Formula  System  Theory  Remark  Result
aqueous cleavage of the Ge-S bond of Ge(OH)3-SGeH3 (a cluster model of sulfur-passivated germanium) by H2O2 (keeping its O-O bond)  3 further explicit waters, etchant at 1 mol/L, associative path  r²SCAN-D4/SMD//B3LYP-D4  this method missed its lab check  ΔG_RC relative to isolated reactants (T = 25 °C) 12.2 kJ mol⁻¹; free energy of TS1 with respect to the isolated reactants at 25 °C (Ge–O formation with 2 H transfers) 49.9 kJ mol⁻¹; G(first intermediate, adduct) − G(separated reactants) at 25 °C 42.3 kJ mol⁻¹; Gibbs energy ΔG of transition state 2 (transfer of hydrogen) relative to the infinitely separated reactants at 25 °C 82.0 kJ mol⁻¹; second-intermediate free energy referenced to the free reactants (adduct, 25 °C) 75.6 kJ mol⁻¹; Gibbs free energy change from the isolated reactants to transition state 3 (germanium–sulfur bond scission) at 25 °C 79.7 kJ mol⁻¹
Si(GeH3)F2-H + HF (Si-H cleavage in water, SiGe cluster model)  3 further explicit waters, etchant at 1 mol/L, associative path  ωB97M-V/C-PCM//B3LYP-D4  this method missed its lab check  ΔG_RC relative to isolated reactants (T = 25 °C) 28.3 kJ mol⁻¹; relative Gibbs energy of the intermediate adduct (25 °C, separated reactants taken as zero) 27.7 kJ mol⁻¹; free energy of the second transition state (Si–H bond breaking and hydrogen transfer) with respect to the isolated reactants at 25 °C 60.6 kJ mol⁻¹; G_rel of the product complex (25 °C, reference: infinitely separated reactants) -66.5 kJ mol⁻¹